First-principles data

non-crystalline In-Ga oxide of metal composition In:Ga = 1:1, O atom (bonded to 2 In and 1 Ga; 3.82 Å from the defect) at interstitial H (charge +1; as a hydroxyl; nearest metals Ga at 2.4 Å, In at 2.6 Å, In at 2.6 Å, In at 2.7 Å and In at 2.9 Å); r²SCAN (remark: such values missed their lab check; a learned potential made the glass); C_Q(¹⁷O): 3.75 MHz; quadrupole asymmetry parameter η: 0.67
tetragonal ordered In0.5Al0.5P in P-4m2, arsenic on the indium site; G0W0@r2SCAN + r2SCAN relaxation energies (remark: a charge may not be stable; not converged with the cell's size; not checked against measurements); transition level ε(-1/0) measured from the VBM: 2.28 eV; transition level ε(-2/-1) measured from the VBM: 2.39 eV